First-principles data

## reaction CH3* + O* → CH2* + OH* on the Cu(111) surface
optB88-vdW//rev-vdW-DF2 results
remark: the same calculation in rev-vdW-DF2 missed its lab check
E_TS − E_IS, with the reactants adsorbed separately as the initial state: 1.19 eV

## first transition state in the aqueous oxidation of the Si-Si bond of Si(SiH3)(OH)F-SiH3 (a cluster model of silicon) by H2O2, 3 further explicit waters, etchant at 1 mol/L, multistep oxidation; at this point: Si-O forms and H transfer
ωB97M-V/SMD//B3LYP-D4 results
Si-Si WBO (bond to leaving group): 0.91
IAO charge on the central Si atom: 1.10 e
leaving Si atom charge (IAO): 0.32 e
Wiberg index for the partially formed Si-O bond: 0.35

## gas-phase reaction InH2(iPr) → InH2 + iPr
a collision-limit estimate on ωB97M-V//PBE0-D3(BJ) results
remark: not checked against measurements
upper bound on log10(k∞/s⁻¹) at 200 °C: -6.7
upper bound on log10(k∞/s⁻¹) at 300 °C: -2.4
upper bound on log10(k∞/s⁻¹) at 400 °C: 0.7

## zinc-blende Si0.5Ge0.5, Ge monovacancy, an ordered alloy, charge -3, spin 1/2, about C2v symmetry, nucleus: Si with 4 Ge at 2.40 to 2.43 Å, 4.32 Å from the atom with the most spin, mean of 4 alike
DD-PBE0 on HSE06 geometries results
remark: a lower, rearranged state exists; the state is in doubt
N↑ − N↓ in the atom's Voronoi cell: 0.017 electrons

## vitreous TiO2, reaction Ti-O + H2O → Ti-OH + H-O of one molecule with one Ti-O bond, at one 1.92 Å bond picked for a low transition state, with the attacked Ti bonded to 5 O, and the leaving O to 3 Ti at angles of 105° and 114° to the bond, before the molecule comes
r²SCAN+rVV10 results
remark: a learned potential made the glass
q_Bader(attacked Ti): 2.29 e
net atomic charge of the leaving O from Bader analysis: -1.18 e

## bare amorphous HfO2, MoO2Cl2 adsorbed on a full inhibitor layer of (dimethylamino)trimethylsilane (bound by SiMe3(NMe2) → SiC3H9* + C2H6N*; 0.8 per nm²), 1.19 nm² cell
transition-state theory on r²SCAN+rVV10 results
remark: not checked against measurements; one patch of a glass that a learned potential made; with estimated vibrations
Arrhenius desorption activation energy of the intact molecule at 400 °C: 1.47 eV
log10 of the pre-exponential for desorption of the adsorbed molecule without reaction, in s⁻¹, at 400 °C: 17.0
lg(k_des/s⁻¹), molecular desorption, T = 250 °C: 2.8
lg(k_des/s⁻¹), molecular desorption, T = 400 °C: 6.0
lg(k_des/s⁻¹), molecular desorption, T = 550 °C: 8.0

## pristine (100) surface of TiN, reaction Si(nBu)(OH)3 → Si(nBu)(OH)2* + OH* (Si(nBu)(OH)3 = butyltrihydroxysilane), in-plane cell area 1.16 nm², pressure of the gas 10 Pa
transition-state theory on rev-vdW-DF2//r²SCAN+rVV10 results
remark: this method missed its lab check on sticking probabilities; with estimated vibrations
lg(k/s⁻¹) for the reaction starting from the adsorbed state, 250 °C: 7.1

## gaseous RuOF2, name: difluorooxoruthenium
ωB97M-V//ωB97X-D3(BJ) results
GS spin multiplicity: 1

## an extra Ca atom in amorphous silicon oxycarbide with 9% C and no H, charge +2, mean over cells
PBEsol on r²SCAN geometries results
remark: not checked against measurements; the glass is a bond-switching model
barrier to diffuse 10 Å from its lowest-energy site: 1.48 eV

## EtCp adsorbed on Ir(111)
RPBE//rev-vdW-DF2 results
remark: the same calculation in rev-vdW-DF2 missed its lab check
ΔE_form (ref. CH4(g) and H2(g)): 7.35 eV

## diamond cubic Si (Fd-3m), Sb on Si's site next to a vacancy of Si, charge 0, spin 1/2, about Cs symmetry, nucleus: Si with 4 Si at 2.36 Å, 5.92 Å from the atom with the most spin
r²SCAN on HSE06 geometries results
remark: the ground state is unsure
N↑ − N↓ in the atom's Voronoi cell: 0.016 electrons

## a shorted capacitor of polar (Pca21) ZrO2 (001) between Rh(111) electrodes, 8 cation planes thick, fcc Rh strained to fit the film, abrupt single-domain model, polarization counted from cubic fluorite
r²SCAN+rVV10 results
remark: not checked against measurements
out-of-plane polarization at the film center normalized to the bulk value: 113 %